cubic Sc2O3 in Ia-3, N dopant on an O site (N_O), spin magnetic moments of 1 and 2 μB in charge states +4 and +3, respectively, metastable in charge state +4 by DD-r2SCAN (remark: may be a broken-symmetry spin state; one charge is never the lowest (negative U); an unsure charge correction; such values missed their lab check) => Franck–Condon relaxation energy in charge state +4 after a vertical transition from charge state +3 0.91 eV, Huang-Rhys parameter for charge state +4, from the relaxed geometry of charge state +3 19, 1D effective phonon energy ħΩ, charge +4, +4/+3 CCD 41 meV, Franck–Condon relaxation energy in charge state +3 after a vertical transition from charge state +4 1.51 eV, Huang-Rhys parameter for charge state +3, from the relaxed geometry of charge state +4 28, 1D effective phonon energy ħΩ, charge +3, +4/+3 CCD 50 meV
monoclinic HfO2 in P21/c, F–Ti complex (F_O–Ti_Hf), 3-fold Hf-coordinated O site, mean distance 2.08 Å, total magnetic moment 1 μB for q = 0 and 2 μB for q = -1 by HISS (remark: such values missed their lab check) => Franck–Condon relaxation energy in charge state 0 after a vertical transition from charge state -1 1.09 eV, Huang-Rhys parameter for charge state 0, from the relaxed geometry of charge state -1 17, 1D effective phonon energy ħΩ, charge 0, 0/-1 CCD 59 meV, Franck–Condon relaxation energy in charge state -1 after a vertical transition from charge state 0 1.06 eV, Huang-Rhys parameter for charge state -1, from the relaxed geometry of charge state 0 18, 1D effective phonon energy ħΩ, charge -1, 0/-1 CCD 54 meV
4H-SiC, As–H complex (As_Si–H_i), at a hexagonal (h) Si lattice site, total spin moment 0 μB in the +2 charge state and 1 μB in the +1 charge state, a metastable rather than ground state in the +1 charge state by DD-r2SCAN (remark: one charge is never the lowest (negative U); the pair isn't bound at some charges; such values missed their lab check) => Franck–Condon relaxation energy in charge state +2 after a vertical transition from charge state +1 2.69 eV
wurtzite ZnO in P63mc, As dopant on an O site (As_O), spin state with total moment 0 μB for defect charge +3 and 1 μB for defect charge +2 by DD-r2SCAN (remark: it has rearranged away from the named sites; the same atoms are lower as another defect; a lower electronic state was found; one charge is never the lowest (negative U); from an extrapolated curve; such values missed their lab check) => Franck–Condon relaxation energy in charge state +2 after a vertical transition from charge state +3 1.97 eV
quartz (SiO2) in P3221, Ge–Zr complex (Ge_Si–Zr_Si), spin state with total moment 0 μB for defect charge 0 and 1 μB for defect charge -1 by HISS (remark: the same atoms are lower as another defect; the pair isn't bound at some charges; such values missed their lab check) => Franck–Condon relaxation energy in charge state 0 after a vertical transition from charge state -1 3.41 eV
cubic BN, B self-interstitial (B_i), spin magnetic moments of 0 and 1 μB in charge states +1 and 0, respectively, metastable in charge state 0 by DD-r2SCAN (remark: such values missed their lab check) => Franck–Condon relaxation energy in charge state +1 after a vertical transition from charge state 0 0.91 eV, Huang-Rhys parameter for charge state +1, from the relaxed geometry of charge state 0 9.3, 1D effective phonon energy ħΩ, charge +1, +1/0 CCD 91 meV, Franck–Condon relaxation energy in charge state 0 after a vertical transition from charge state +1 0.58 eV, Huang-Rhys parameter for charge state 0, from the relaxed geometry of charge state +1 6.3, 1D effective phonon energy ħΩ, charge 0, +1/0 CCD 81 meV
rhombohedral perovskite LaAlO3, La vacancy (V_La), spin state with total moment 3 μB for defect charge 0 and 2 μB for defect charge -1 by HISS (remark: the spin is unsure; from an extrapolated curve; such values missed their lab check) => Franck–Condon relaxation energy in charge state 0 after a vertical transition from charge state -1 1.34 eV, Huang-Rhys parameter for charge state 0, from the relaxed geometry of charge state -1 39
HfZrO4 in Pc, Ag dopant on a Hf site (Ag_Hf), spin state with total moment 1 μB for defect charge -2 and 0 μB for defect charge -3 by r2SCAN meta-GGA (remark: such values missed their lab check) => Franck–Condon relaxation energy in charge state -2 after a vertical transition from charge state -3 0.89 eV, Huang-Rhys parameter for charge state -2, from the relaxed geometry of charge state -3 18, 1D effective phonon energy ħΩ, charge -2, -2/-3 CCD 42 meV, Franck–Condon relaxation energy in charge state -3 after a vertical transition from charge state -2 0.94 eV, Huang-Rhys parameter for charge state -3, from the relaxed geometry of charge state -2 20, 1D effective phonon energy ħΩ, charge -3, -2/-3 CCD 41 meV